First-principles data

tetragonal Mn-Fe-Co compound MnFeCo (space group I4mm, No. 107) was studied in MACE-MPA-0 (machine-learned potential), where its Hill shear modulus equals 66.36 GPa, its polycrystalline Young's modulus (Hill) equals 161.1 GPa, its elastic stiffness constant C11 equals 214.1 GPa, its elastic stiffness constant C12 equals -33.84 GPa, its elastic stiffness constant C13 equals 93.12 GPa and its elastic stiffness constant C33 equals 148.9 GPa.
Within revPBE, monoclinic aluminum orthoniobate (100) (film 17.5 angstroms in thickness) is found to have an electron affinity of 4.3 eV.
Within GGA-PBEsol, a neutral Te-on-Ga antisite (site 2 of 2) in defect chalcopyrite CdGa2Te4 (space group I-4) (35-atom cell) is found to have a total spin magnetic moment of the cell of 0.999 μB and a highest spin moment of any atom of 0.197 μB.
Within SCAN, a neutral Al-on-Co antisite in Ru2CoNiAl4 (space group R-3m) (32-atom cell, from the pure elements) (remark: doubtful: it includes the strain energy of another functional's geometry) is found to have a formation energy of 1.3 eV.
Au2PTe3I2 (space group Pm) was studied in optB88-vdW, where its volume per atom equals 30 A^3/atom.
Hg substituting for Ga in InGaZnO4 (space group R3m) (1 in 4) was studied in PBE+D3(BJ) (remark: doubtful), where its total spin magnetic moment of the cell equals 0.005 μB and its highest spin moment of any atom equals 0.001 μB.
trigonal Ga3NPAs (11-20) (space group P3m1, No. 156) (film 3.7 angstroms in thickness) was studied in GGA-PBE, where its theoretical smallest valence-to-conduction band gap at the same k-point equals 2.258 eV.
monoclinic TaW5Nb2C6 (tantalum tungsten niobium carbide) (space group Pm, No. 6) was studied in PET-OMat-S (machine-learned potential), where its shear sound speed (polycrystalline) equals 3.060 km/s and its elastic-constant Debye temperature TD equals 447.9 K.
triclinic Mg4Ge4SN7 (space group P1, No. 1) (middle one of the dopant pairs) was studied in GGA-PBEsol, where its lattice parameter a equals 7.842 Å, its b equals 7.841 Å, its c-axis length equals 8.598 Å and its closest separation of the S atom pair equals 4.683 Å.
orthorhombic Mg-W compound MgW (100) (space group Cmmm, No. 65) (film 11.8 angstroms in thickness) was studied in LDA (remark: doubtful: it includes the strain energy of another functional's geometry), where its surface energy γ equals 2.2 J/m^2.
ilmenite sodium metaniobate (10-11) (film 13.4 angstroms in thickness) was studied in r²SCAN (remark: doubtful: it includes the strain energy of another functional's geometry), where its surface energy γ equals 0.7 J/m^2.
Within revPBE+SOC, Au substituting for Pt (next to 2 Ag, 4 Al, 4 Cu and 2 Pt) in Pt5AgCu3Al3 (space group P2/m) (20% Au) is found to have a N(E) within ~0.4 eV of EF of 0.286 states/eV per atom.
alpha-germanium(II) telluride (11-20) (film 6.2 angstroms in thickness) was studied in RPBE (remark: doubtful: it includes the strain energy of another functional's geometry), where its surface energy γ equals 0.2 J/m^2.
Within PBE+D3(BJ), trigonal TiPtSe2Te2 (space group P3m1, No. 156) is found to have a formation energy from the elements of -0.6 eV/atom.
Within MACE-MPA-0 (machine-learned potential), rhombohedral In5N2P3 (space group R3m, No. 160) is found to have an elastic stiffness constant C44 of 24.28 GPa, a Voigt-Reuss-Hill Poisson ratio ν_VRH of 0.327, an empirically estimated Vickers hardness of 4.575 GPa, a longitudinal sound velocity vl (polycrystalline) of 4.730 km/s, a shear sound speed (polycrystalline) of 2.400 km/s and an elastic-constant Debye temperature TD of 286.1 K.
Within revPBE, β-disilver selenide (100) (film 9.0 angstroms in thickness) (remark: doubtful: it includes the strain energy of another functional's geometry) is found to have a surface energy γ of -0.1 J/m^2.
As on the S site in a sheet of zirconium disulphide (ZrS2) (+1% in-plane biaxial strain, 12.5% As doping) was studied in HSE06 (remark: doubtful: a missing or small moment may come from starting with too little spin, or none), where its total spin magnetic moment of the cell equals 0.000 μB and its highest spin moment of any atom equals 0.000 μB.
Experiment gives Al2O3 (phase not stated) a mean surface energy of 0.905 J/m² (polycrystal). Within LDA, the (11-20) facet of rhombohedral aluminum(III) oxide (Al2O3) (space group R-3, No. 148) (film 7.3 angstroms in thickness) (remark: doubtful: it includes the strain energy of another functional's geometry) is found to have a surface energy γ of 2.2 J/m^2.
Within HSE06, In on the Si site (site 4 of 5) in monoclinic GeSi5N8 (space group Pm, No. 6) (1 of 10 replaced) (remark: doubtful) is found to have a highest spin moment of any atom of 0.262 μB.
Sb on the S site in rock-salt cadmium monosulfide (space group Fm-3m, No. 225) (1 of 16 replaced) was studied in LAK (remark: doubtful: it includes the strain energy of another functional's geometry), where its energy of substitution equals 3.5 eV.
The neutral Co vacancy in cobalt triantimonide skutterudite (Sb-rich limit, 32-atom supercell) was studied in SevenNet-l3i5 (machine-learned potential), where its formation energy equals 0.6 eV.
tetragonal Pb3ZrTi2O9 (lead zirconium titanium oxide) (space group P4mm, No. 99) was studied in GGA-PBEsol, where its lattice parameter a equals 3.954 Å and its c-axis length equals 12.59 Å.
pyrite palladium diselenide (110) (film 9.0 angstroms in thickness) was studied in GGA-PBEsol, where its surface energy γ equals 0.7 J/m^2.
The (100) facet of tetragonal NaMgAs (sodium magnesium arsenide) (space group P4/nmm, No. 129) (film 10.9 angstroms in thickness) was studied in GGA-PBEsol, where its theoretical smallest valence-to-conduction band gap at the same k-point equals 0.831 eV.